{"formula": "Ca2Ni2Ge2N", "sg": "C2/m", "xc": "r2SCAN meta-GGA", "states at the Fermi level [per eV per atom]": 0.55}
{"formula": "YbPd2Sn", "sg": "Fm-3m", "xc": "r2SCAN meta-GGA", "states at the Fermi level [per eV per atom]": 1.55}